Simulation summary

crystal  symmetry  method  result
La3YO  Pm-3m  r²SCAN+rVV10  mass density 6.29 g/cm^3; E<sub>hull</sub> (compound itself excluded from the hull) 56 meV/atom; E<sub>coh</sub> 5.23 eV/atom; N(E<sub>F</sub>) 0.72 per eV per atom
MgIn<sub>2</sub>O<sub>4</sub>  P4<sub>1</sub>22  r2SCAN meta-GGA  mass density 6.04 g/cm^3; E<sub>hull</sub> (compound itself excluded from the hull) 27 meV/atom; E<sub>coh</sub> 4.69 eV/atom
Co<sub>13</sub>Pt<sub>3</sub>  P-6m2  r²SCAN+rVV10  mass density 12.07 g/cm^3; E<sub>hull</sub> (compound itself excluded from the hull) 40 meV/atom; E<sub>coh</sub> 5.25 eV/atom; N(E<sub>F</sub>) 0.82 per eV per atom
CuAsTe  Pnma  rev-vdW-DF2  mass density 5.89 g/cm^3; E<sub>hull</sub> (compound itself excluded from the hull) 17 meV/atom; N(E<sub>F</sub>) 0.21 per eV per atom
CaRhIn  Pnma  r2SCAN meta-GGA  mass density 6.55 g/cm^3; E<sub>hull</sub> (compound itself excluded from the hull) -13 meV/atom; E<sub>coh</sub> 3.92 eV/atom; N(E<sub>F</sub>) 0.51 per eV per atom
NaZr2AsTe2  P-3m1  r2SCAN meta-GGA  mass density 5.87 g/cm^3; E<sub>hull</sub> (compound itself excluded from the hull) 8 meV/atom; E<sub>coh</sub> 4.54 eV/atom; N(E<sub>F</sub>) 0.30 per eV per atom
SrB<sub>2</sub>O<sub>4</sub>  Pbcn  r²SCAN+rVV10  mass density 3.41 g/cm^3; E<sub>hull</sub> (compound itself excluded from the hull) 26 meV/atom; E<sub>coh</sub> 6.66 eV/atom
Ti<sub>4</sub>V<sub>3</sub>Mn<sub>5</sub>  Amm2  r2SCAN meta-GGA  mass density 6.04 g/cm^3; E<sub>hull</sub> (compound itself excluded from the hull) 24 meV/atom; E<sub>coh</sub> 4.21 eV/atom; N(E<sub>F</sub>) 0.48 per eV per atom
ZnInAsTe  I2<sub>1</sub>2<sub>1</sub>2<sub>1</sub>  r²SCAN+rVV10  mass density 5.65 g/cm^3; E<sub>hull</sub> (compound itself excluded from the hull) 37 meV/atom; E<sub>coh</sub> 2.88 eV/atom
Hf<sub>3</sub>Al<sub>4</sub>C<sub>6</sub>  R-3m  r2SCAN meta-GGA  mass density 7.69 g/cm^3; E<sub>hull</sub> (compound itself excluded from the hull) 20 meV/atom; E<sub>coh</sub> 6.73 eV/atom; N(E<sub>F</sub>) 0.14 per eV per atom
InGaAsP  R3m  r2SCAN meta-GGA  mass density 4.97 g/cm^3; E<sub>hull</sub> (compound itself excluded from the hull) 90 meV/atom; E<sub>coh</sub> 3.24 eV/atom
Zr4N5  C2/m  r2SCAN meta-GGA  mass density 6.07 g/cm^3; E<sub>hull</sub> (compound itself excluded from the hull) -6 meV/atom; E<sub>coh</sub> 7.03 eV/atom; N(E<sub>F</sub>) 0.22 per eV per atom
Mn<sub>2</sub>Fe<sub>3</sub>Al<sub>3</sub>  Immm  r2SCAN meta-GGA  mass density 5.67 g/cm^3; E<sub>hull</sub> (compound itself excluded from the hull) 80 meV/atom; E<sub>coh</sub> 4.08 eV/atom; N(E<sub>F</sub>) 0.50 per eV per atom
KPdP  P213  r2SCAN meta-GGA  mass density 4.28 g/cm^3; E<sub>hull</sub> (compound itself excluded from the hull) 11 meV/atom; E<sub>coh</sub> 3.35 eV/atom; N(E<sub>F</sub>) 0.217 per eV per atom
Li<sub>5</sub>SbO<sub>5</sub>  C2/m  r2SCAN meta-GGA  mass density 3.69 g/cm^3; E<sub>hull</sub> (compound itself excluded from the hull) -17 meV/atom; E<sub>coh</sub> 4.28 eV/atom
Hg<sub>3</sub>BeSe<sub>4</sub>  I-42m  r²SCAN+rVV10  mass density 7.58 g/cm^3; E<sub>hull</sub> (compound itself excluded from the hull) 38 meV/atom; E<sub>coh</sub> 2.49 eV/atom
BaZnO<sub>2</sub>  P3<sub>1</sub>21  r²SCAN+rVV10  mass density 5.86 g/cm^3; E<sub>hull</sub> (compound itself excluded from the hull) 7 meV/atom; E<sub>coh</sub> 4.69 eV/atom
Sr2VCl6  P21/c  r2SCAN meta-GGA  mass density 3.20 g/cm^3; E<sub>hull</sub> (compound itself excluded from the hull) 2 meV/atom; E<sub>coh</sub> 4.26 eV/atom
LiDyOSe  P4/nmm  r²SCAN+rVV10  mass density 6.59 g/cm^3; E<sub>hull</sub> (compound itself excluded from the hull) 18 meV/atom
KNaPtTe<sub>2</sub>  Cmc2<sub>1</sub>  r²SCAN+rVV10  mass density 5.50 g/cm^3; E<sub>hull</sub> (compound itself excluded from the hull) 68 meV/atom; E<sub>coh</sub> 3.44 eV/atom
Sr2SnO4  Imma  r2SCAN meta-GGA  mass density 5.03 g/cm^3; E<sub>hull</sub> (compound itself excluded from the hull) 159 meV/atom; E<sub>coh</sub> 5.08 eV/atom
TiSnO<sub>4</sub>  P-42<sub>1</sub>m  r2SCAN meta-GGA  mass density 5.67 g/cm^3; E<sub>hull</sub> (compound itself excluded from the hull) 43 meV/atom; E<sub>coh</sub> 5.77 eV/atom
CaBe<sub>2</sub>P<sub>2</sub>  P-3m1  r2SCAN meta-GGA  mass density 2.49 g/cm^3; E<sub>hull</sub> (compound itself excluded from the hull) -120 meV/atom; E<sub>coh</sub> 4.15 eV/atom
Mg<sub>8</sub>Pb  I4/mmm  vdW-DF3-opt2  mass density 3.18 g/cm^3; E<sub>hull</sub> (compound itself excluded from the hull) 6 meV/atom; N(E<sub>F</sub>) 0.41 per eV per atom
Ti<sub>8</sub>C<sub>2</sub>N<sub>3</sub>  C2/m  r2SCAN meta-GGA  mass density 4.86 g/cm^3; N(E<sub>F</sub>) 0.476 per eV per atom
Hf<sub>2</sub>TaMn<sub>3</sub>  P-3m1  DFT (PBEsol)  mass density 13.26 g/cm^3; E<sub>hull</sub> (compound itself excluded from the hull) 58 meV/atom; N(E<sub>F</sub>) 0.94 per eV per atom
NaLaTiO<sub>4</sub>  P4/nmm  r²SCAN+U  mass density 4.90 g/cm^3
PbAl2Br8  C2/m  r²SCAN+rVV10  mass density 3.99 g/cm^3; E<sub>hull</sub> (compound itself excluded from the hull) 22 meV/atom; E<sub>coh</sub> 3.23 eV/atom
FeTi<sub>2</sub>O<sub>5</sub>  Cmcm  r2SCAN meta-GGA  mass density 4.20 g/cm^3; E<sub>hull</sub> (compound itself excluded from the hull) 17 meV/atom; E<sub>coh</sub> 6.37 eV/atom
LaZnGa  P63/mmc  r2SCAN meta-GGA  mass density 6.47 g/cm^3; E<sub>hull</sub> (compound itself excluded from the hull) 24 meV/atom; E<sub>coh</sub> 3.35 eV/atom; N(E<sub>F</sub>) 0.38 per eV per atom
Tm<sub>2</sub>FeCo<sub>2</sub>  Immm  r2SCAN meta-GGA  mass density 9.92 g/cm^3; E<sub>hull</sub> (compound itself excluded from the hull) 29 meV/atom; N(E<sub>F</sub>) 0.63 per eV per atom
Tb4TeS3  P63/mmc  r²SCAN+rVV10  mass density 7.82 g/cm^3; E<sub>hull</sub> (compound itself excluded from the hull) 0 meV/atom; N(E<sub>F</sub>) 0.32 per eV per atom